Computed values

* Ba₂O₆PbZr (P4/mmm, no. 123), on the lattice of Ba2TiPbO6: HSE06 calculated energy band gap 2.11 eV
* NbReS₃Se, atomically thin sheet: r2SCAN (remark: doubtful) ionization potential (IP) 5.91 eV
* HfZrO₄ (HZO) (Pban, no. 50): PBE lattice parameter a 5.100 Å, unit cell dimension b 5.254 Å, unit cell dimension c 5.099 Å, density 8.111 g cm⁻³, average nearest-neighbor distance ⟨d_NN⟩ 2.062 Å, shortest Zr nearest-neighbor distance 2.087 Å
* AlN₂Sc (R3m, no. 160): PBE (remark: without LO-TO splitting) ω_max(Γ) 673 1/cm
* SSeSn, atomically thin sheet: HSE06 EA 5.09 eV
* AuI (gold(I) iodide) (P4₂/ncm, no. 138), +4.5% biaxial strain in the (001) plane: PBE+D3(BJ) (remark: without LO-TO splitting) ω_max(Γ) 201 1/cm
* L12 PtFe3 (Pm-3m): PBE density 11.56 g cm⁻³, average nearest-neighbor distance ⟨d_NN⟩ 2.641 Å, lattice parameter a 3.735 Å, ⟨d⟩ from the Fe site to its 12 NNs 2.641 Å; vs lab value: a = 3.75 Å (L1_2)
* HgMg₃S₂Se₂ (P3m1, no. 156): GW (G₀W₀@PBE) calculated energy band gap 1.95 eV
* MoNbO₉W (P4mm, no. 99), on the lattice of WMoIrO9: r²SCAN+rVV10 DOS near E_F (about ±0.4 eV) 0.313 states/eV per atom
* O₈Si₃Ti (C2, no. 5): MACE-MPA-0 (machine-learned potential) E_f -3.01 eV atom⁻¹
* L12 FeNi₃, +1.5% uniaxial strain along [111]: PBEsol calculated energy band gap 0.00 eV
* zinc-blende VN (F-43m): PW91 (remark: not the ground state) magnetic moment per atom 0.51 μB per atom
* Mg₆O₇Zn (R3̄m, no. 166), -1.6% uniaxial strain along [0001]: PBE calculated E_g^dir 3.447 eV
* As₃GaIn₂ (Cmcm, no. 63): PBEsol E_f 0.02 eV atom⁻¹
* InGaAs2 (P3m1): PET-OMAD-S (machine-learned potential) isotropic shear modulus μ (Hill approximation) 29.13 GPa, VRH Young's modulus 74.89 GPa, elastic stiffness c11 98.16 GPa, elastic stiffness c12 42.73 GPa, elastic stiffness c13 30.66 GPa, elastic stiffness c33 119.2 GPa
* SrAgBi (P63/mmc), +3.38% shear strain between [11-20] and [0001]: PBE strain energy per atom 1.946 meV per atom, stress in shear 0.600 GPa
* InP₂RbSr (P4̄m2, no. 115): PBE electron effective mass m* 0.21 m0
* HgPbS₂ (P3m1, no. 156): PBEsol density 6.616 g cm⁻³, average nearest-neighbor distance ⟨d_NN⟩ 2.612 Å, lattice parameter a 4.191 Å, unit cell dimension c 7.787 Å, ⟨d⟩ from the Hg site to its 4 NNs 2.557 Å
* β-GaAlO3 (C2/m), +1.5% uniaxial strain along [010]: PBEsol hole effective mass (harmonic mean over directions) 4.746 m0
* Ga₄Se₃Te₃ (C2, no. 5), on the lattice of Sc4Se3Te3: optB86b-vdW DOS near E_F (about ±0.2 eV) 0.386 states/eV per atom
* Mo₂S₈TaW (Imm2, no. 44), +3.6% biaxial strain in the (010) plane: optB88-vdW DOS near E_F (about ±0.4 eV) 0.212 states/eV per atom
* β-tin nitride (P6₃/m, no. 176), +1% biaxial strain in the (0001) plane: PBEsol strain perpendicular to the (0001) plane -0.523 %
* Fe₂MnNi₅Pt₄ (Pmm2, no. 25), +1.5% uniaxial strain along [100]: PBEsol DOS near E_F (about ±0.4 eV) 0.866 states/eV per atom, spin polarisation of the electronic states near the Fermi level -31.62 %, maximum local spin moment 3.463 Bohr magnetons, strain energy per atom 1.582 meV per atom, σ (uniaxial, tension positive) 2.756 GPa
* H₆MgMnSn₂ (Amm2, no. 38): MACE-MPA-0 (machine-learned potential) lowest zone-center optical phonon frequency (negative if imaginary) -162.3 1/cm
* C₅Ge₂Si₃ (R3m, no. 160): MACE-MPA-0 (machine-learned potential) V/N 11.7 Å^3/atom
* GeSe₂Sn (Pmn2₁, no. 31): rev-vdW-DF2 hole effective mass (harmonic mean over directions) 0.228 m0
* MgO₂Zn (Pmn2₁, no. 31): GW (G₀W₀@PBE) calculated energy band gap 3.41 eV; vs lab value: Mg0.5Zn0.5O (alloy): band gap 4.5 eV (film)
* Pt (platinum): r2SCAN DOS near E_F (about ±0.2 eV) 1.750 states/eV per atom, avg. Fermi velocity v_F 4.360 10⁵ m/s
* GeZrN2 (P-6m2): PW91 lowest zone-center optical phonon frequency (negative if imaginary) -263.0 1/cm
* CrO₆Pb₂Ta (Fm3̄m, no. 225): PBE+U maximum local spin moment 2.870 Bohr magnetons
* HfTiO4 (Pmmm), +6.75% shear strain between [001] and [100]: PBE0 calculated energy band gap 4.05 eV; vs lab value: HfTiO4 (orthorhombic, Pbcn): optical gap 3.42 eV (film, as deposited, indirect allowed transition, XPS Hf:Ti 0.48:0.52, optical absorption)
* HfZr2TiN4 (Pmm2): LDA E_f -2.16 eV atom⁻¹